Computed values

compound & system & functional & remark & result \\
\hline
thermal ALD of TiAl on Al-terminated γ-TiAl(110) from Ti(N(CH3)2)2Cl2, then Al(N(CH3)2)3, then H2 & doses: 10 Pa for 2 s then 100 Pa for 10 s then 100 Pa for 10 s, with 5 s purges & a mean-field microkinetic model on r²SCAN+rVV10//rev-vdW-DF2 (worse than guessing on published processes) & this model missed its lab check; growth from the precursor alone may be false; the model has no sink for the precursor's carbon, so any that stays limits growth; saturation is unsure, as dense layers rebuild the surface; the slab's lower magnetic state isn't used; no growth of TiAl, with solid TiC favoured; that may be false, as this functional puts deposition too far uphill; not yet steady & net Al growth per cycle (300 °C) -0.0081 atoms/nm²; net Ti growth per cycle (300 °C) 0.00 atoms/nm² \\
thermal Al$_3$Ta ALD on Al-terminated Al$_3$Ta(110) with Ta(N(CH$_3$)$_2$)5 as the tantalum precursor and Al(C$_2$H$_5$)$_3$ as the subsequent co-reactant & doses: 10 Pa for 2 s then 100 Pa for 10 s, with 5 s purges & a mean-field microkinetic model on RPBE//rev-vdW-DF2 (worse than guessing on published processes) & this model missed its lab check; the model has no sink for the precursor's carbon, so any that stays limits growth; no growth of Al3Ta; that may be false, as this functional puts deposition too far uphill; not yet steady & net Al growth per cycle (200 °C) 0.056 atoms/nm²; net Ta growth per cycle (200 °C) 0.00 atoms/nm² \\